First-principles data

At the DFT-PBEsol level, V2NbN3 (P-6) (+2.25% biaxial strain in the (0001) plane) shows a theoretical bandgap of 0.00 eV.
According to DFT-r2SCAN, Ge2SiC (P3m1) has a theoretical bandgap of 0.00 eV.